DFT results

gaseous OsMe4, name: tetramethylosmium
functional: ωB97M-V without VV10//ωB97X-D3(BJ)
remark: not checked against measurements
orientationally averaged static electronic polarizability: 14.9 Å3

hydroxylated monoclinic HfO2(-111), with 2.3 terminal OH and 2.3 bridging OH per nm², reaction O-H* + AlMe3 → O-AlMe2* + CH4 (first ligand exchange), 1.31 nm² cell
functional: r2SCAN+rVV10
bond distance of the new Al-O bond in the product state: 1.82 angstrom

Si(100)-(2×1), with one Cl on each dimer atom, one impact of a neutral 15 eV Ar atom, incident along the normal, aimed at a point 0.1 Å from the middle of the widest gap between the top atoms, on a line that passes 1.90 Å from Si 1.2 Å below the top and 0.15 Å from Si 2.5 Å below the top, slab at 0 K, at the moment of the greatest force on the projectile
functional: RPBE on r2SCAN geometries
remark: not checked against measurements; one trajectory, not a mean
potential energy referenced to the undisturbed surface and a distant projectile: 9.86 eV

ZrC (space group Fm-3m), cleavage on the (110) plane, cut between atomic planes 1.67 Å apart, with Zr and C outermost on both sides
functional: r²SCAN
remark: not checked against measurements
relaxed work of separation W_sep in the 1×1 surface cell (both surfaces combined): 6.94 J/m2
unrelaxed cleavage energy (total for both faces): 7.56 J/m2
maximum traction under rigid separation: 45.3 GPa
crack opening at the maximum of the traction–separation curve: 0.6 angstrom
unrelaxed work of separation per bond broken: 1.85 eV

CO on MnP-type RhSi(011), Si-terminated, in the b < a < c axis setting
functional: optB88-vdW//rev-vdW-DF2
remark: the same calculation in rev-vdW-DF2 missed its lab check
ΔE_ads (negative for stable adsorption): -1.23 eV
formation energy w.r.t. CH4(g) + H2O(g) + H2(g): 1.40 eV

surface decomposition of SiHF2* to SiHF* + F* on the Si termination of tetragonal-phase WSi2(112)
functional: rev-vdW-DF2
remark: not checked against measurements; the surface itself rearranges
reaction energy with each species adsorbed separately: -0.25 eV

reaction CO* → C* + O* on Ni/Si-terminated NiSi(111) precovered with 13.0 Si per nm², surface cell area 1.16 nm²
functional: optB88-vdW//rev-vdW-DF2
remark: the same calculation in rev-vdW-DF2 missed its lab check on clean surfaces' barriers; the surface itself rearranges
intrinsic activation energy of the surface step, from the adsorbed reactant: 0.51 eV
E_a,rev (from separately adsorbed products): 2.11 eV
transition-state energy referenced to the vapour-phase reactant: 0.22 eV

amorphous In-Ga-Zn oxide (In:Ga:Zn = 1:3:2), Zn atom (neighbours O at 1.92, 1.94 and 2.09 Å; H at 1.66 Å; nearest metal Ga at 2.80 Å; 1.66 Å from the defect) at an O vacancy holding one H (charge 0; as H on metal; the missing O was bonded to 2 Ga and 1 Zn; nearest metals Ga at 1.7 Å, Ga at 1.8 Å, Zn at 2.0 Å, Ga at 3.5 Å and Zn at 3.6 Å)
functional: HSE06 on r2SCAN geometries
remark: not checked against measurements; a learned potential made the glass; the isotropic part lacks core polarization; this form is never the stable one in HSE06
⁶⁷Zn isotropic hyperfine parameter A_iso: 13.9 MHz
zinc-67 principal hyperfine parameter A of smallest magnitude: 9.5 MHz
principal ⁶⁷Zn HFCC (middle in magnitude): 13.4 MHz
principal ⁶⁷Zn hyperfine coupling constant of largest magnitude: 18.7 MHz

gas-phase ligand exchange SiCl4 + SiH2Cl2 → SiHCl3 + SiHCl3
functional: r2SCAN-D4//ωB97X-D3(BJ)
remark: not checked against measurements
singlet TS enthalpy relative to isolated reactants (T = 298 K): 169.9 kJ mol⁻¹

gaseous Mg(NH2), name: amidomagnesium
functional: ωB97M-V without VV10//ωB97X-D3(BJ)
remark: not checked against measurements
orientationally averaged static electronic polarizability: 9.68 Å3

gas-phase ion-pair formation e⁻ + ZnEt(SMe) → Zn(SMe)⁻ + C2H5⁺ + e⁻
functional: r2SCAN-D4//ωB97X-D3(BJ)
remark: not checked against measurements
minimum energy thermochemically required for the reaction at 0 K: 9.33 eV

gas-phase reaction InBr3(AsH3) → InBr3 + AsH3
functional: a collision-limit estimate on CCSD(T)//PBE0-D3(BJ)
remark: not checked against measurements
common logarithm of an upper bound on the high-pressure-limit rate constant in s⁻¹ at 200 °C: 11.5
common logarithm of an upper bound on the high-pressure-limit rate constant in s⁻¹ at 300 °C: 12.4
common logarithm of an upper bound on the high-pressure-limit rate constant in s⁻¹ at 400 °C: 13.1